Calculated properties

compound  case  method  remark  ΔE_el for the reaction [eV]  reaction free energy at 200 °C with each gas at 1 bar [eV]  reaction free energy at 300 °C with each gas at 1 bar [eV]  reaction free energy at 400 °C with each gas at 1 bar [eV]
reaction Ru(MeCp)2(g) → Ru(s) + 17/2 C(s) + 7/2 CH4(g)  -  optB88-vdW//rev-vdW-DF2  this method missed its lab check, putting depositions too far uphill  -4.69  -6.21  -6.49  -6.76
reaction 3 Rh(acac)(CO)2(g) + 4 SiH3CH3(g) → Rh3Si4(s) + 3 CH3CCH(g) + 3 CH2CO(g) + 9 CO(g) + 12 H2(g) + CH3(g)  acac: acetylacetonate  RPBE//rev-vdW-DF2  this method missed its lab check, putting depositions too far uphill  16.27  0.05  -2.80  -5.66
the reaction 1/2 [NiCl2]2(g) + 8 SiH2Cl2(g) → NiSi2(s) + 6 SiHCl3(g) + 5 H2(g)  -  optB88-vdW//rev-vdW-DF2  this method missed its lab check, putting depositions too far uphill  -3.68  -4.51  -4.65  -4.79
reaction IrCp(CO)2(g) + 5/8 N2H4(g) → Ir(s) + 3/4 CpH(g) + 5/4 HCN(g) + 2 CO(g) + 7/8 H2(g)  -  rev-vdW-DF2  this method missed its lab check, putting depositions too far uphill  2.50  -0.16  -0.63  -1.09